DFT results

DFT-HSE06 gives Ta substituting for Zr next to Sr substituting for Zr in monoclinic ZrO<sub>2</sub> [P2<sub>1</sub>/c] (charge -2, spin 1/2, about C1 symmetry, nucleus: Zr with 7 O at 2.06 to 2.27 Å, 3.42 Å from the atom with the most spin) (remark: hardly checked against measurements for such a metal; the isotropic part is numerically unsure by about 3 MHz; the isotropic part lacks core polarization) an isotropic component of the ⁹¹Zr hyperfine tensor of -11.1 MHz.